First-principles data

| crystal | system | method | remark | VBM depth below vacuum [eV] |
|---|---|---|---|---|
| BiSbTe3 | free-standing 2D crystal | LDA | - | 5.27 |
| AgInI2 | free-standing 2D crystal, uniaxial ε = -1.6% along the shortest lattice translation | LAK | - | 5.64 |
| cadmium iodide (CdI2) | free-standing 2D crystal | r²SCAN | - | 6.63 |
| Ga2SeS | free-standing 2D crystal | HSEsol | - | 6.58 |
| GeS2 | sheet | HSE | - | 6.44 |
| Al4TeSe2S | free-standing 2D crystal, uniaxial ΔL/L0 = +4% along the in-plane direction orthogonal to a shortest lattice vector | PBE0@PBE | doubtful | 6.06 |
| Cd2SSe | free-standing 2D crystal | GGA-PBEsol | - | 4.92 |
| ScSb3Se2Te4 | free-standing 2D crystal, ΔL/L0 = +4.8% along the in-plane direction orthogonal to a shortest lattice vector, other dimensions clamped | GGA-PBEsol | doubtful | 5.04 |
| HfSSe | free-standing 2D crystal | GGA-PBE | - | 5.81 |
| lead(II) oxide (PbO) | free-standing 2D crystal, uniaxial ε = +0.5% along the shortest lattice translation | PBE0@PBE | - | 6.09 |
| WMoS2Se2 | sheet, +1.6% biaxial strain in its plane | HSE | doubtful | 5.78 |
| CdBrI | free-standing 2D crystal | GGA-PBEsol | doubtful | 6.44 |
| Sn2S3Se | free-standing 2D crystal | LDA | - | 6.30 |
| zirconium ditelluride (ZrTe2) | free-standing 2D crystal | HSE06@PBE | - | 5.71 |
| W2MoS3Se3 | free-standing 2D crystal, under an in-plane biaxial strain of +2% | PBE0@PBE | doubtful | 5.91 |
| GeSnI4 | free-standing 2D crystal, under an in-plane biaxial strain of -0.75% | PBE+D3(BJ) | - | 5.78 |
| tungsten disulfide (WS2) | free-standing 2D crystal, under an in-plane biaxial strain of +2% | GGA-PBE | - | 5.56 |
| SnPtS2Se2 | sheet | LDA | doubtful | 5.63 |
| CdTeMoO6 | sheet, +1% biaxial strain in its plane | GGA-PBE | - | 7.75 |
| Mo2SeTe3 | sheet, +1% uniaxial strain along a shortest lattice vector | WC | doubtful | 5.14 |
| gallium telluride (GaTe) | free-standing 2D crystal, uniaxial ΔL/L0 = +6% along the in-plane direction orthogonal to a shortest lattice vector | GGA-PBE | - | 5.25 |
| In4TeSeS2 | free-standing 2D crystal | r²SCAN | doubtful | 5.91 |
| Ga3Se2S | sheet, +3% biaxial strain in its plane | HSE06@PBE | - | 6.31 |
| ZrSSe | sheet, +2% biaxial strain in its plane | r²SCAN | doubtful | 6.33 |
| InGaS2 | free-standing 2D crystal | revTPSS | doubtful | 6.28 |
| W2MoS6 | free-standing 2D crystal, uniaxial ΔL/L0 = +1.6% along the in-plane direction orthogonal to a shortest lattice vector | GGA-PBEsol | - | 5.84 |
| tungsten diselenide (WSe2) | free-standing 2D crystal, under an in-plane biaxial strain of +1% | GGA-PBEsol | - | 5.19 |
| Ga6Se5S | free-standing 2D crystal | SCAN | doubtful | 6.11 |
| Sc2PCl2I | sheet, -1.5% biaxial strain in its plane | GGA-PBEsol | - | 4.57 |
| CuTeMoO6 | free-standing 2D crystal | r²SCAN | - | 7.74 |
| BiScSTe2 | free-standing 2D crystal | GGA-PBE | doubtful | 4.85 |
| Hf2ZrS2Se4 | sheet, +2.25% uniaxial strain in its plane, at right angles to a shortest lattice vector | HSE06@PBE | - | 6.27 |